{"formula": "Sr3Ga2P4", "sg": "C2/c", "case": "P vacancy, site 8f at 0.16 0.08 0.58", "xc": "r2SCAN with HSE06 band edges", "remark": "further charges may be stable", "transition level above valence band (0/-1) [eV]": 1.03, "transition level below conduction band (0/-1) [eV]": 0.75}